Computed values

orthorhombic Ho<sub>3</sub>Ir<sub>2</sub>Ge<sub>3</sub> (space group Cmcm, orthorhombic); r2SCAN; d<sub>NN</sub>(Ir–Ge): 2.47 angstrom; d<sub>NN</sub>(Ho–Ir): 2.96 angstrom; d<sub>NN</sub>(Ho–Ge): 2.99 angstrom
monoclinic Ca<sub>3</sub>Ag<sub>2</sub>Al<sub>4</sub> (space group C2/m, monoclinic); r2SCAN; ε<sub>1</sub> at 633 nm: -14; optical dielectric constant (imaginary part, 633 nm): 21
Cu7P12S9Cl7 (space group P63mc); r2SCAN; average volume per atom: 21.3 Å³ per atom
tetragonal ordered HgTe<sub>0.75</sub>S<sub>0.25</sub> (space group P-4m2, tetragonal); HSE06; calculated electronic band gap E<sub>g</sub> with SOC included: 0.00 eV
triclinic NbOTe<sub>4</sub>Cl<sub>4</sub> (space group P-1, triclinic); r2SCAN+rVV10; number of electrons in occupied 4d states per Nb atom: 2.8; niobium 4d band centre (filled states only, valence band top at zero): -4.50 eV; number of electrons in occupied 2p states per O atom: 4.7; oxygen 2p band centre (filled states only, valence band top at zero): -4.16 eV; number of electrons in occupied 5s states per Te atom: 1.9; tellurium 5s band centre (filled states only, valence band top at zero): -10.90 eV
tetragonal YPd<sub>3</sub>Ga<sub>4</sub> (space group P4/mmm, tetragonal); r2SCAN; mean Bader atomic volume of yttrium: 16.6 Å^3; mean Bader atomic volume of palladium: 22.0 Å^3; mean Bader atomic volume of gallium: 15.6 Å^3
Cs2NiRh2Se4 (space group Fmmm); r2SCAN+rVV10; electron density-of-states effective mass: 9.5 m_e; effective density of states for electrons at T = 300 K: 7.3e+20 per cm³; spacing of the two lowest conduction bands in the spin channel of the CBM: 0.00 eV; m<sub>h</sub>*: 7.8 m_e; density-of-states mass m<sub>d</sub>* for holes: 12 m_e; effective density of states at the valence band edge at 300 K: 1e+21 per cm³
cubic Fe<sub>13</sub>Si<sub>3</sub> (space group Pm-3m, cubic); r2SCAN; Fe–Fe nearest-neighbor distance: 2.45 angstrom; d<sub>NN</sub>(Fe–Si): 2.45 angstrom